DFT results

formula  case  theory  remark  Bader partial charge of the reacting ruthenium atom at the transition state [e]  Bader partial charge of the reacting silicon atom at the transition state [e]  Bader partial charge of the reacting nitrogen atom at the transition state [e]
bare Ru(0001)  reaction SiH3(NiPr2) → SiH3* + NiPr2* (dissociative adsorption), 1.01 nm² cell  r²SCAN+rVV10  other bonds change too  0.24  1.69  -1.05